Simulation summary

Task: estimate the DFT-LDA result for a neutral vacant B site in MgB (R-3m, #166) (52-atom simulation cell).
Answer: density of states N(E) averaged over approximately EF ± 0.4 eV 0.205 states/eV per atom

Task: estimate the r2SCAN meta-GGA result for Ni6CoGe4 (P3m1, #156).
Answer: density of states N(E) averaged over approximately EF ± 0.4 eV 0.545 states/eV per atom

Q: What does HSE06 hybrid DFT give for a neutral vacant Zr site in ZnCu2Zr2 (P4/mbm, #127) (30-atom simulation cell)?
A: The density of states N(E) averaged over approximately EF ± 0.4 eV is 0.725 states/eV per atom.

Task: estimate the vdW-DF3-opt1 result for a neutral Au vacancy in SrAuSi (P3m1) (54-atom cell).
Answer: density of states N(E) averaged over approximately EF ± 0.4 eV 0.577 states/eV per atom

Task: estimate the GFN1-xTB (tight binding) result for a substitutional Bi impurity at the Se site (site 1 of 4) in MoNbTi2Se8 (P1, #1) (sublattice concentration 1/32).
Answer: density of states N(E) averaged over approximately EF ± 0.4 eV 1.148 states/eV per atom

Task: estimate the r2SCAN+SOC result for a neutral Mo-on-W antisite in Ta6WMo (I4/mmm) (32-atom cell).
Answer: density of states N(E) averaged over approximately EF ± 0.4 eV 1.060 states/eV per atom

Q: What does r2SCAN meta-GGA give for a substitutional Mg impurity at the Pd site in Pd2B (Pnnm, #58) (sublattice concentration 1/16)?
A: The density of states N(E) averaged over approximately EF ± 0.4 eV is 0.239 states/eV per atom.

Q: What does DFT (PBEsol) give for a substitutional Sn impurity at the P site (site 3 of 3) in Al2Ga6N5P3 (Cm, #8) (sublattice concentration 1/6)?
A: The density of states N(E) averaged over approximately EF ± 0.4 eV is 0.083 states/eV per atom.